Calculated properties

When the Mo-Ni-Ga compound MoNiGa in I4mm, #107 is calculated with optPBE-vdW, the electronic DOS in a window of about ±0.2 eV centered on the Fermi energy is 0.690 states/eV per atom, the average Fermi velocity is 3.652 10⁵ m/s, the Drude ħω_p (rms average over x, y and z) is 4.854 eV, the in-plane Drude plasma frequency is 5.213 eV, the Drude plasma energy ħω_p along the c axis is 4.041 eV and the direction-averaged ρλ is 9.705 10⁻¹⁶ Ω m². We ran AM05 on TiZrGe$_{2}$Si$_{2}$ in C2, #5 and found that its electronic DOS in a window of about ±0.2 eV centered on the Fermi energy is 0.357 states/eV per atom. We ran LDA on cobalt digermanide in Fm$\bar{3}$m, #225 (fixed CoSi$_{2}$ cell) and found that its electronic DOS in a window of about ±0.2 eV centered on the Fermi energy is 0.380 states/eV per atom, its average Fermi velocity is 7.123 10⁵ m/s and its largest on-site spin moment is 0.000 μB. When RuB2 in Pmmn (-1% biaxial strain in the (100) plane) is calculated with HSE, the electronic DOS in a window of about ±0.2 eV centered on the Fermi energy is 0.125 states/eV per atom, the strain energy is 3.811 meV per atom and the ⟨σ$_{∥}$⟩ (tension positive) is -6.861 GPa.